Task: estimate the RPBE on r²SCAN geometries result for Sn on Si's site in RuSi (Pm-3m) (remark: not checked against measurements).
Answer: solution energy (against bulk Sn and bulk Si) 2.24 eV

Q: What does r²SCAN give for bismuth on the carbon site in tungsten semicarbide (W₂C) (P3̄1m) (energetically preferred site among the inequivalent ones) (remark: not checked against measurements)?
A: The solution energy (against bulk Bi and diamond) is 9.38 eV.

Q: What does PBEsol on rescaled r²SCAN geometries give for interstitial C in Ta2N (P-31m) (most stable site, C taken from diamond) (remark: not checked against measurements; the lowest interstitial has a host atom off its site, which may take a high barrier to reach; in the undisturbed crystal it would dissolve less, bind to vacancies more strongly and perhaps move faster)?
A: The solution energy (without zero-point energy) is -0.30 eV.

Task: estimate the RPBE on r²SCAN geometries result for copper on a lattice site in aluminum (Al) (Fm3̄m) (remark: not checked against measurements).
Answer: solution energy (against bulk Cu) -0.22 eV

Q: What does r²SCAN give for antimony in an interstitial position in Ta₂AlC (P6₃/mmc) (remark: not checked against measurements; it pushes an atom of Al off its site)?
A: The solution energy (against bulk Sb) is 3.36 eV.

Task: estimate the PBEsol on r²SCAN geometries result for iridium on the boron site in zirconium diboride (ZrB₂) (P6/mmm) (remark: not checked against measurements; may not be converged with the cell's size).
Answer: solution energy (against bulk Ir and bulk B) 4.72 eV

Task: estimate the HSE06 on r²SCAN geometries result for tungsten interstitial in amorphous GeS₂ (charge state q = +2, electron chemical potential at midgap, average over the cells' most stable sites) (remark: not checked against measurements; a learned potential made the glass; the guest binds to a flaw of the glass in some cells).
Answer: solution energy (against a free W atom) -6.96 eV

Task: estimate the r²SCAN on r²SCAN+rVV10 geometries result for one N2 molecule in amorphous SnO2 (at one cell's lowest site, centred 2.24 Å from the nearest atom of the undisturbed glass, closest contact N to O 2.39 Å) (remark: not checked against measurements; a learned potential made the glass; for the intact gas, which may also react with the glass).
Answer: solution energy (from the free gas, negative if bound) 1.28 eV

Q: What does RPBE on r²SCAN geometries give for Au on Ta's site in Ta2C (P-3m1) (remark: not checked against measurements)?
A: The solution energy (against bulk Au and bulk Ta) is 3.43 eV.

Task: estimate the PBEsol on r²SCAN geometries result for rhodium on the nickel site in Ni₂Al₃ (P3̄m1) (remark: not checked against measurements).
Answer: solution energy (against bulk Rh and bulk Ni) -0.41 eV

Task: estimate the RPBE on r²SCAN geometries result for bismuth on the nitrogen site in Ti₂CN (I4₁/amd) (atomically ordered alloy) (remark: not checked against measurements).
Answer: solution energy (against bulk Bi and N2) 10.70 eV

Task: estimate the RPBE on r²SCAN geometries result for magnesium in an interstitial position in tantalum mononitride (TaN) (P6̄2m) (remark: not checked against measurements; may not be converged with the cell's size).
Answer: solution energy (against bulk Mg) 9.62 eV

Q: What does PBEsol on r²SCAN geometries give for iridium on the silicon site in cobalt disilicide (CoSi₂) (Fm3̄m) (chemical-potential range limited by precipitation of the pure elements or by vacancies forming spontaneously, without other compounds as competing phases) (remark: not checked against measurements)?
A: The solution energy (Co-rich, Ir from bulk Ir) is 0.14 eV and the solution energy (Si-rich, Ir from bulk Ir) is 1.01 eV.

Q: What does PBEsol on r²SCAN geometries give for chromium on the silicon site in zirconium disilicide (ZrSi₂) (Cmcm) (lowest of the nonequivalent sites, elemental-reference or zero-vacancy-energy bounds for the rich limits, equilibrium with other compounds disregarded) (remark: not checked against measurements)?
A: The solution energy (Zr-rich, Cr from bulk Cr) is 0.74 eV and the solution energy (Si-rich, Cr from bulk Cr) is 1.88 eV.

Task: estimate the DD-PBE0 on r²SCAN geometries result for gold interstitial in amorphous HfO₂ (charge state q = +2, electron chemical potential at midgap, average over the cells' most stable sites) (remark: not checked against measurements; a learned potential made the glass; the glass settled further in some cells).
Answer: solution energy (against a free Au atom) 0.83 eV

Q: What does PBEsol on r²SCAN geometries give for rhodium in an interstitial position in pentatitanium trisilicide (Ti₅Si₃) (P6₃/mcm) (remark: not checked against measurements)?
A: The solution energy (against bulk Rh) is 0.32 eV.

Q: What does PBEsol on r²SCAN geometries give for osmium on the silicon site in tantalum disilicide (TaSi₂) (P6₂22) (remark: not checked against measurements)?
A: The solution energy (against bulk Os and bulk Si) is 2.12 eV.

Task: estimate the r²SCAN+rVV10 result for one NO molecule in SiO₂ in a low-density amorphous state (at the minimum-energy site of one simulation cell, centre 3.11 Å from the closest atom of the guest-free glass, closest contact N···O = 2.94 Å) (remark: not checked against measurements; the glass is a bond-switching model; the search can miss sites where the gas takes an electron or reacts).
Answer: solution energy (from the free gas, negative if bound) -0.31 eV and zero-point correction to the solution energy 0.02 eV

Task: estimate the RPBE on r²SCAN geometries result for Ge on Ti's site in TiSi (Pnma) (rich limits set by the pure elements or spontaneous vacancies, ignoring other compounds) (remark: not checked against measurements).
Answer: solution energy (Ti-rich, Ge from bulk Ge) 3.95 eV and solution energy (Si-rich, Ge from bulk Ge) 2.47 eV

Q: What does HSE06 on r²SCAN geometries give for platinum interstitial in amorphous HfO₂ (charge state q = -1, electron chemical potential at midgap, average over the cells' most stable sites) (remark: not checked against measurements; a learned potential made the glass; the glass settled further in some cells)?
A: The solution energy (against a free Pt atom) is -0.97 eV.

Q: What does PBEsol on r²SCAN geometries give for tin on the boron site in tantalum diboride (TaB₂) (P6/mmm) (remark: not checked against measurements)?
A: The solution energy (against bulk Sn and bulk B) is 9.24 eV.

Task: estimate the optB86b-vdW on r²SCAN geometries result for Re on Al's site in CuAl2 (I4/mcm) (remark: not checked against measurements).
Answer: solution energy (against bulk Re and bulk Al) 1.20 eV

Task: estimate the RPBE on r²SCAN geometries result for Nb on Ta's site in Ta5N6 (P63/mcm) (the lowest of the inequivalent sites) (remark: not checked against measurements).
Answer: solution energy (against bulk Nb and bulk Ta) -0.09 eV

Q: What does r²SCAN give for magnesium on the silicon site in trinickel silicide (Ni₃Si) (Pm3̄m) (remark: not checked against measurements)?
A: The solution energy (against bulk Mg and bulk Si) is 1.65 eV.

Q: What does RPBE on r²SCAN geometries give for gold on the aluminum site in Mo₃Al (Pm3̄n) (chemical-potential range limited by precipitation of the pure elements or by vacancies forming spontaneously, without other compounds as competing phases) (remark: not checked against measurements)?
A: The solution energy (Mo-rich, Au from bulk Au) is 0.71 eV and the solution energy (Al-rich, Au from bulk Au) is 1.63 eV.

Task: estimate the optB86b-vdW on r²SCAN geometries result for beryllium on the nickel site in nickel monoaluminide (NiAl) (Pm3̄m) (remark: not checked against measurements).
Answer: solution energy (against bulk Be and bulk Ni) 1.40 eV

Task: estimate the rev-vdW-DF2 on r²SCAN+rVV10 geometries result for one HCl molecule in TiSi₂O₆ in non-crystalline form (at the minimum-energy site of one simulation cell, centre 2.96 Å from the closest atom of the guest-free glass, closest contact H···O = 2.02 Å) (remark: not checked against measurements; a learned potential made the glass; for the intact gas, which may also react with the glass).
Answer: solution energy (from the free gas, negative if bound) -0.42 eV

Q: What does DD-PBE0 on r²SCAN geometries give for manganese interstitial in amorphous InGaZnO₄ (charge state q = +4, electron chemical potential at midgap, average over the cells' most stable sites) (remark: not checked against measurements; a learned potential made the glass)?
A: The solution energy (against a free Mn atom) is -6.50 eV.

Task: estimate the DD-PBE0 on r²SCAN geometries result for titanium interstitial in amorphous AlN (charge state q = +2, electron chemical potential at midgap, average over the cells' most stable sites) (remark: not checked against measurements; a learned potential made the glass).
Answer: solution energy (against a free Ti atom) -4.40 eV

Task: estimate the r²SCAN result for an extra Mg atom in amorphous Ni60Nb40 (relaxed from the largest voids, mean over sites) (remark: not checked against measurements; a learned potential made the glass).
Answer: solution energy (against bulk Mg) 1.14 eV

Q: What does PBE0-D3(BJ) on r²SCAN+rVV10 geometries give for one Cl2 molecule in SiO₂ (amorphous, Si:OH = 6:1, model formula Si₃₆O₇₅H₆) (at the minimum-energy site of one simulation cell, centre 3.11 Å from the closest atom of the guest-free glass, closest contact Cl···O = 2.66 Å) (remark: not checked against measurements; the glass is a bond-switching model)?
A: The solution energy (from the free gas, negative if bound) is -0.49 eV.

Task: estimate the optB86b-vdW on r²SCAN geometries result for titanium on the platinum site in platinum dialuminide (PtAl₂) (Fm3̄m) (chemical-potential range limited by precipitation of the pure elements or by vacancies forming spontaneously, without other compounds as competing phases) (remark: not checked against measurements).
Answer: solution energy (Pt-rich, Ti from bulk Ti) 4.27 eV and solution energy (Al-rich, Ti from bulk Ti) 1.62 eV